Computed values

We ran DFT-LDA on a Ge atom occupying a P lattice site (Ge_P) (next to 1 Al, 2 B and 1 P) in AlBP2 (space group C2/m) (1/24 substitution) and found that its average DOS within approximately ±0.4 eV of the Fermi level is 0.086 states/eV per atom.